* hafnium silicate [#141], N_O-Ti_Hf pair, charge +1, atom: N with 1 O at 1.51 Å, 1 Si at 1.77 Å, 1 Ti at 2.16 Å and 1 Hf at 2.30 Å, part of the defect: r2SCAN ground-state partial charge on nitrogen from Bader analysis -1.02 e
* hydroxylated m-HfO2(-111) surface with terminal OH, bridging OH and H2O coverages of 2.3, 2.3 and 2.3 nm⁻², N atom (bonded to 2 C and Hf, and to Hf of the surface) of intact adsorbed Hf(NMe2)4, coverage 0.76 per nm²: r²SCAN on r²SCAN+rVV10 geometries (remark: at best metastable, as a reacted form is lower; a bond of the surface opens) initial-state Bader charge of N (no core hole) -1.29 e, net Bader charge of the core-ionized nitrogen atom, core-hole charge included -1.21 e, number of electrons gained by the adsorbate on core-hole formation from Bader analysis, which overestimates the charge transfer 0.18
* (0001)-oriented β-Si3N4 with surface concentrations of 6.0 × 10¹⁴ NH2/cm² and 6.0 × 10¹⁴ NH/cm², surface N atom (bonded to 2 H and Si, and to Co of the adsorbate; donating an H bond to N; level with the adsorbate-free surface's top heavy atom) beside the adsorbed product of the step Co(CO)3(NO) → Co(CO)2(NO)* + CO, coverage 0.67 per nm²: r²SCAN on r²SCAN+rVV10 geometries (remark: the product may have lower forms) initial-state Bader charge of N (no core hole) -1.56 e, net Bader charge of the core-ionized nitrogen atom, core-hole charge included -1.45 e